Calculated properties

r2SCAN+U+rVV10, with HSE06's ε∞ gives Gd2W4O15 in No. 14 an εs of 8.2.
r2SCANh predicts that KInBr4 in No. 52 has an εs of 5.5.
In experiments on Sr(Ga0.5Ta0.5)O3 (alloy, cubic perovskite, Pm-3m), the static permittivity is 27 (ceramic, at 1 MHz). r2SCANh gives Sr2GaTaO6 in I4/m an εs of 25.7.
HSE gives MgHfO3 in No. 161 an εs of 16.0.
r2SCAN+U, with HSE06's ε∞ gives Li4Mo3O8 in No. 5 an εs of 24.3.
HSEsol gives InAlO3 in No. 194 an εs of 9.7.
r²SCAN gives BaSb2O(BO3)2 in No. 62 an εs of 10.5.
GGA-PBEsol gives glaserite-type K3ScV2O8 an εs of 14.9.